DFT results

At the r²SCAN level, monoclinic ordered PtIn0.5Ga0.5Si [P21/m] (2 + 2 superlattice) shows an average distance d_avg from Ga to the 10 nearest atoms of 2.852 Å and an average distance d_avg from In to the 10 nearest atoms of 2.914 Å.